Simulation summary

Within PBEsol, at 300 K with vibrations, Ho2ThMgAs4 (space group P4/mmm) is found to have a vibrationally corrected PBEsol equilibrium volume at 300 K of 24.35 Å^3/atom.
Cs2Zr3O7 (space group P-1) (gap: G0W0) was studied in G0W0@r²SCAN, where its theoretical minimum direct G0W0 band gap without excitonic effects equals 6.32 eV.